- 3C-CSi, Se atom occupying a C lattice site (Se(C)), +1 charge state with 1 unpaired e⁻: r2SCAN (remark: sensitive to a small gap between the defect's levels) stretching force constant between Se and Si (the 4 nearest Si) 9.9 eV/Å²